Task: estimate the HSE06-D3(BJ)//r2SCAN+rVV10 result for tris(dimethylamino)silane adsorbed on methylated a-SiO2 slab modeling SiOCH, bearing 2.8 Si-CH3 groups and 1.4 OH groups per nm² (slab cell with a surface area of 1.45 nm²) (remark: not checked against measurements; one patch of a glass that a learned potential made; the slab may have a lower form).
Answer: adsorption energy for molecular (undissociated) adsorption, negative if favorable -0.92 eV